Computed values

orthorhombic dinickel silicide(100), 4.9 Å thick by revPBE (remark: doubtful: it includes the strain energy of another functional's geometry) -> surface energy 1.87 J/m^2
orthorhombic platinum monosilicide by LDA -> density of states within about 0.4 eV of the Fermi energy 0.244 states/eV per atom
PbSn3O4 (Pmm2, orthorhombic), nanosheet, 2-layer-thick film by revPBE+D3(BJ) -> energy of cleavage 0.78 J/m^2
WMo2 (Fmmm), (001) surface, 20.0 Å film by WC -> density of states within about 0.2 eV of the Fermi energy 0.717 states/eV per atom